Simulation summary

We ran r²SCAN+U on CoSiB<sub>2</sub>O<sub>6</sub> (R-3) and found that its mean Bader basin volume (Co) is 9.1 Å³, its mean Bader basin volume (Si) is 2.5 Å³, its mean Bader basin volume (B) is 1.4 Å³ and its mean Bader basin volume (O) is 11.3 Å³. We ran r²SCAN on SnAl<sub>4</sub>Au<sub>3</sub>Y<sub>2</sub> (P-4m2) and found that its mean Bader basin volume (Y) is 16.9 Å³, its mean Bader basin volume (Au) is 34.1 Å³, its mean Bader basin volume (Al) is 9.3 Å³ and its mean Bader basin volume (Sn) is 27.7 Å³. When CoSc<sub>3</sub> (P2<sub>1</sub>2<sub>1</sub>2<sub>1</sub>) is calculated with r²SCAN, the mean Bader basin volume (Sc) is 16.0 Å³ and the mean Bader basin volume (Co) is 32.5 Å³. We ran r²SCAN on Al<sub>2</sub>MnTi (Cmcm) and found that its mean Bader basin volume (Ti) is 12.2 Å³, its mean Bader basin volume (Mn) is 22.5 Å³ and its mean Bader basin volume (Al) is 14.0 Å³. We ran r²SCAN on Ag<sub>2</sub>TiMg (Fm-3m) and found that its mean Bader basin volume (Mg) is 5.9 Å³, its mean Bader basin volume (Ti) is 12.3 Å³ and its mean Bader basin volume (Ag) is 26.0 Å³. We ran r²SCAN+U on indium manganite (P2<sub>1</sub>/m) and found that its mean Bader basin volume (Mn) is 9.4 Å³, its mean Bader basin volume (In) is 11.8 Å³ and its mean Bader basin volume (O) is 12.6 Å³. We ran r²SCAN on AlPtBa (Pnma) and found that its mean Bader basin volume (Ba) is 28.5 Å³, its mean Bader basin volume (Pt) is 39.2 Å³ and its mean Bader basin volume (Al) is 14.0 Å³. We ran r²SCAN on Pd5InAs (P4/mmm) and found that its mean Bader basin volume (Pd) is 16.8 Å³, its mean Bader basin volume (In) is 14.8 Å³ and its mean Bader basin volume (As) is 14.3 Å³. When TiZr (Pmma) is calculated with r²SCAN, the mean Bader basin volume (Zr) is 21.9 Å³ and the mean Bader basin volume (Ti) is 18.8 Å³. When W<sub>2</sub>AcRbO<sub>8</sub> (C2/m) is calculated with r²SCAN, the mean Bader basin volume (Rb) is 24.9 Å³, the mean Bader basin volume (Ac) is 21.3 Å³, the mean Bader basin volume (W) is 9.1 Å³ and the mean Bader basin volume (O) is 15.1 Å³. We ran r²SCAN on AuBaSi (P-6m2) and found that its mean Bader basin volume (Ba) is 27.6 Å³, its mean Bader basin volume (Au) is 30.4 Å³ and its mean Bader basin volume (Si) is 23.6 Å³. When Cu<sub>2</sub>CsF<sub>5</sub> (P2<sub>1</sub>/c) is calculated with r²SCAN+U, the mean Bader basin volume (Cs) is 33.5 Å³, the mean Bader basin volume (Cu) is 9.8 Å³ and the mean Bader basin volume (F) is 14.0 Å³. We ran r²SCAN on Al<sub>9</sub>Cr<sub>2</sub>Ca (P6/mmm) and found that its mean Bader basin volume (Ca) is 13.8 Å³, its mean Bader basin volume (Cr) is 18.6 Å³ and its mean Bader basin volume (Al) is 16.6 Å³. We ran r²SCAN on In<sub>6</sub>PtRhBa<sub>2</sub> (Immm) and found that its mean Bader basin volume (Ba) is 30.6 Å³, its mean Bader basin volume (Rh) is 22.6 Å³, its mean Bader basin volume (Pt) is 26.7 Å³ and its mean Bader basin volume (In) is 28.7 Å³. We ran r²SCAN+rVV10 on In<sub>2</sub>Sr<sub>3</sub>Cl<sub>8</sub> (C2/m) and found that its mean Bader basin volume (Sr) is 18.8 Å³, its mean Bader basin volume (In) is 33.1 Å³ and its mean Bader basin volume (Cl) is 37.1 Å³. When Pt<sub>15</sub>Mn<sub>4</sub>Ti (P4/mmm) is calculated with r²SCAN, the mean Bader basin volume (Ti) is 8.6 Å³, the mean Bader basin volume (Mn) is 9.6 Å³ and the mean Bader basin volume (Pt) is 16.8 Å³. We ran r²SCAN on Al<sub>8</sub>Cr<sub>4</sub>Er (I4/mmm) and found that its mean Bader basin volume (Er) is 16.7 Å³, its mean Bader basin volume (Cr) is 16.8 Å³ and its mean Bader basin volume (Al) is 15.7 Å³. When Tb2Co7B3 (P6/mmm) is calculated with r²SCAN, the mean Bader basin volume (Tb) is 14.8 Å³, the mean Bader basin volume (Co) is 11.9 Å³ and the mean Bader basin volume (B) is 8.3 Å³. When SrCeAs2 (P63/mmc) is calculated with r²SCAN+rVV10, the mean Bader basin volume (Sr) is 20.5 Å³, the mean Bader basin volume (Ce) is 20.7 Å³ and the mean Bader basin volume (As) is 36.1 Å³. We ran r²SCAN on NbInBaO<sub>5</sub> (C2/c) and found that its mean Bader basin volume (Ba) is 24.3 Å³, its mean Bader basin volume (In) is 15.1 Å³, its mean Bader basin volume (Nb) is 8.9 Å³ and its mean Bader basin volume (O) is 15.4 Å³. When MgCd(NO2)4·2H2O (C2/c) is calculated with r²SCAN, the mean Bader basin volume (Mg) is 4.8 Å³, the mean Bader basin volume (Cd) is 16.2 Å³, the mean Bader basin volume (N) is 12.5 Å³, the mean Bader basin volume (H) is 1.8 Å³ and the mean Bader basin volume (O) is 15.5 Å³. We ran r²SCAN on In<sub>5</sub>ZnSc<sub>2</sub> (Amm2) and found that its mean Bader basin volume (Sc) is 13.1 Å³, its mean Bader basin volume (Zn) is 20.4 Å³ and its mean Bader basin volume (In) is 25.3 Å³. We ran r²SCAN on ThAsS (P4/nmm) and found that its mean Bader basin volume (Th) is 20.7 Å³, its mean Bader basin volume (As) is 22.3 Å³ and its mean Bader basin volume (S) is 24.7 Å³. We ran r²SCAN on Mo<sub>4</sub>VTa<sub>5</sub> (P4/mmm) and found that its mean Bader basin volume (Ta) is 16.2 Å³, its mean Bader basin volume (V) is 13.2 Å³ and its mean Bader basin volume (Mo) is 17.9 Å³. We ran r²SCAN on Zn<sub>5</sub>CuFe<sub>4</sub> (P4/mmm) and found that its mean Bader basin volume (Fe) is 12.4 Å³, its mean Bader basin volume (Cu) is 12.4 Å³ and its mean Bader basin volume (Zn) is 12.6 Å³. When LaYFe2Ge4 (Pm) is calculated with r²SCAN, the mean Bader basin volume (La) is 21.9 Å³, the mean Bader basin volume (Y) is 16.6 Å³, the mean Bader basin volume (Fe) is 14.0 Å³ and the mean Bader basin volume (Ge) is 21.8 Å³. When TlNiAtO₆ (P312, #149) is calculated with r²SCAN+U, the mean Bader basin volume (Tl) is 15.9 Å³, the mean Bader basin volume (Ni) is 8.4 Å³, the mean Bader basin volume (At) is 11.6 Å³ and the mean Bader basin volume (O) is 13.2 Å³. We ran r²SCAN on Zn<sub>4</sub>Rh<sub>5</sub>Sc (P4/mmm) and found that its mean Bader basin volume (Sc) is 9.4 Å³, its mean Bader basin volume (Rh) is 17.3 Å³ and its mean Bader basin volume (Zn) is 10.8 Å³. We ran r²SCAN on PtMo<sub>2</sub> (I4<sub>1</sub>/amd) and found that its mean Bader basin volume (Mo) is 13.9 Å³ and its mean Bader basin volume (Pt) is 18.1 Å³. We ran r²SCAN on Mo12NiAl3 (Pmmm) and found that its mean Bader basin volume (Mo) is 16.7 Å³, its mean Bader basin volume (Ni) is 13.0 Å³ and its mean Bader basin volume (Al) is 8.4 Å³. When Be<sub>13</sub>Ba (Fm-3c) is calculated with r²SCAN, the mean Bader basin volume (Ba) is 22.1 Å³ and the mean Bader basin volume (Be) is 9.8 Å³. When Zr<sub>4</sub>GeC<sub>2</sub> (Cmcm) is calculated with r²SCAN, the mean Bader basin volume (Zr) is 14.5 Å³, the mean Bader basin volume (Ge) is 25.6 Å³ and the mean Bader basin volume (C) is 15.5 Å³.